Calculated properties

formula	symmetry	method	result
Mg2Pd2Al	C2/c	r²SCAN	small-sphere absorption in water over the 400–700 nm range 20 μm²/μm³; small-sphere absorption in water over the 700–1350 nm range 3.9 μm²/μm³
Mg(VO)2(PO4)2	C2	r2SCAN+U	zz component of the Mg electric-field-gradient tensor in its principal axis system -0.85 ×10²¹ V/m²; EFG asymmetry (Mg) 0.49; Mg NQCC (absolute value) 4.10 MHz; max. NQR freq. (Mg) 1.18 MHz; zz component of the V electric-field-gradient tensor in its principal axis system 11.3 ×10²¹ V/m²; EFG asymmetry (V) 0.14
Ac2O(CN2)2	C2/c	r²SCAN	O 2p orbital occupancy per atom 4.7; oxygen 2p band centre (filled states only, valence band top at zero) -1.60 eV; N 2p orbital occupancy per atom 3.8; nitrogen 2p band centre (filled states only, valence band top at zero) -2.90 eV
YIrPtSi2	P4/nmm	r²SCAN	average imaginary part of the interband relative permittivity (800–2500 nm) 25
AuSb2Se	C2/m	r²SCAN	L* 94; CIELAB a* (+ red, − green) 0.00; CIELAB yellow-blue coordinate b* 5; C* 5
YMg3P3	P63/mmc	r2SCAN + SOC	valence-band spin splitting 0.00 meV; VB spin-splitting coefficient α 0.00 eV Å; spin-splitting energy ΔE (CB) 0.00 meV; linear spin-splitting coefficient of the conduction band 0.00 eV Å
Y3Ir2Cu2Si4	Immm	r²SCAN	ε2^inter(3 eV) 10; ε2^inter(5 eV) 9.9
Sc2Ti4Zn3N3	C2/c	r²SCAN	Sc 3d projected DOS at the Fermi level (states/eV per Sc atom) 0.44; Ti 3d projected DOS at the Fermi level (states/eV per Ti atom) 0.58; Zn 3d projected DOS at the Fermi level (states/eV per Zn atom) 0.011; N 2p projected DOS at the Fermi level (states/eV per N atom) 0.058
KNaSnF6	Pna21	r2SCAN shifted to the HSE06 gap	long-wavelength refractive index 1.38; optical permittivity ε_opt 1.90; index of refraction n for 589 nm light 1.39; long-wavelength Δn 0.003; birefringence at 589 nm 0.003; Vd 93
NaFeF6	P4_2nm	r2SCAN+U	mean Bader basin volume V_Bader of Na 8.5 Å3; mean Bader basin volume V_Bader of Fe 5.6 Å3; mean Bader basin volume V_Bader of F 16.3 Å3
PtSO4	Cc	r2SCAN+rVV10	ΔEf -0.96 eV atom⁻¹
CaCuP2O7	P-1	r²SCAN	elastic modulus c45 -6.0 GPa; elastic modulus c46 -7.3 GPa; elastic modulus c56 6.4 GPa
CaScPt2Zn	I-4m2	r²SCAN	unscreened plasma energy of the conduction electrons 4.11 eV; minimum Drude plasma frequency over polarization directions 3.78 eV; lowest plasmon energy 11.37 eV; solar-weighted absorptance of an optically thick sample 47 %; T_vis of a 10 nm film 37 %; hyperbolic bandwidth 0.00 eV
VPt8Zn2	C2/m	r²SCAN	V 3d orbital occupancy per atom 3.7; centroid of the occupied V 3d PDOS (EF = 0) -2.27 eV; Pt 5d orbital occupancy per atom 9.0; centroid of the occupied Pt 5d PDOS (EF = 0) -3.52 eV; Zn 3d orbital occupancy per atom 10; centroid of the occupied Zn 3d PDOS (EF = 0) -7.35 eV
C16H14N2O10	P-1	r2SCAN+rVV10	effective hole mass 3° away from the [1−10] direction 14 m0
CsCrV2O7	P2/c	HSE	computed Eg^dir 3.29 eV
TlCaGeCl5	C2/c	r2SCAN+rVV10	mean Bader basin volume V_Bader of Tl 32.0 Å3; mean Bader basin volume V_Bader of Ca 13.4 Å3; mean Bader basin volume V_Bader of Ge 18.8 Å3; mean Bader basin volume V_Bader of Cl 32.7 Å3
Pt4B	Ccce	r²SCAN	real part of the dielectric constant at a wavelength of 633 nm -7.5; imaginary part of the dielectric function at 633 nm 17
Eu2NiH6	I4/mmm	r²SCAN	μ0M 1.79 T; Fermi-level spin polarization 82 %
Y3Ir7B2	R-3m	r²SCAN	ε2^inter(3 eV) 17; ε2^inter(5 eV) 7.7
YPdCuSn	F-43m	HSE	computed bandgap 0.00 eV
SrLaPt2Ga2	P-3m1	r²SCAN	elastic modulus c11 134 GPa; elastic modulus c12 90.6 GPa; elastic modulus c13 55.6 GPa; elastic modulus c33 73.2 GPa; elastic modulus c44 22.7 GPa; elastic modulus c14 -2.2 GPa
Sr2InSn6	Immm	r²SCAN	ε2^inter(0.5 eV) 32; ε2^inter(0.75 eV) 16; ε2^inter(1 eV) 16; ε2^inter(1.25 eV) 20; ε2^inter(1.5 eV) 21; ε2^inter(2 eV) 25
WN	Pnma	r²SCAN	hyperbolic bandwidth 0.00 eV; average imaginary part of the interband relative permittivity (800–2500 nm) 21